Simulation summary

Ga-Zn-O in the amorphous phase (Ga:Zn at. ratio 2:1), O atom (bonded to 2 Ga and 1 Zn; 3.42 Å from the defect) at an O vacancy (charge 0; the missing O was bonded to 2 Ga and 1 Zn; nearest metals Ga at 1.5 Å, Ga at 1.7 Å, Zn at 2.6 Å, Zn at 3.2 Å and Ga at 3.6 Å) / LAK on r2SCAN geometries (remark: such values missed their lab check; a learned potential made the glass) / oxygen-17 quadrupolar coupling C_Q 4.92 MHz
amorphous Ga-Zn oxide (Ga:Zn = 5:1), O atom (bonded to 2 Ga and 1 Zn; 2.58 Å from the defect) at an O vacancy (charge +2; the missing O was bonded to 2 Ga and 1 Zn; nearest metals Ga at 1.8 Å, Zn at 2.4 Å, Ga at 2.5 Å, Ga at 3.2 Å and Ga at 3.5 Å) / r²SCAN (remark: such values missed their lab check; a learned potential made the glass) / oxygen-17 quadrupolar coupling C_Q 4.47 MHz / asymmetry η$_Q$ of the quadrupole coupling tensor 0.48
a-InGaZnO (In:Ga:Zn = 2:3:1), O atom (bonded to 3 In and 1 Ga; 3.16 Å from the defect) at an O vacancy (charge 0; the missing O was bonded to 1 In, 1 Ga and 1 Zn; nearest metals In at 1.8 Å, Ga at 2.0 Å, Zn at 2.2 Å, In at 3.3 Å and In at 3.5 Å) / HSE06 on r2SCAN geometries (remark: such values missed their lab check; a learned potential made the glass; includes a lasting rearrangement of the glass) / oxygen-17 quadrupolar coupling C_Q 2.89 MHz